{"compound": "HfZrTi2Se8", "space_group": "Pmm2", "system": "Nb substituting for Ti (site 1 of 2), 1 in 4", "method": "r2SCANh", "remark": "doubtful", "total spin moment per cell [μ_B]": 0.500, "largest single-site spin moment (m_max) [μ_B]": 0.288}
{"compound": "phenacite-type Ge3N4", "system": "neutral missing germanium atom (v_{Ge}), 28-atom cell", "method": "DFT (LDA)", "calculated largest Eg near the Fermi energy [eV]": 1.016, "calculated energy gap between occupied and unoccupied states [eV]": 0.000}
{"compound": "B2AlSb3", "space_group": "Cm", "method": "DFT-PBEsol", "lattice constant a [Å]": 6.813, "unit cell dimension b [Å]": 11.77, "lattice parameter c [Å]": 3.872}
{"compound": "ordered Sn0.25Ge0.75Te", "space_group": "Cm", "system": "neutral missing tin atom (v_{Sn}), 32-atom cell, from the pure elements", "method": "PET-OMAD-S (machine-learned potential)", "formation energy E_f [eV]": 0.70}